| Formula | Space group | Case | Functional | Result |
|---|---|---|---|---|
| silver copper sulfide | Cmcm | - | r2SCAN | longest distance from Cu to its first shell of neighbours 2.280 Å |
| Cu6AlGe | Pmm2 | (100) biaxial strain, ε = +1% | PBEsol | longest distance from Cu to its first shell of neighbours 2.651 Å; strain normal to the (100) plane -0.766 % |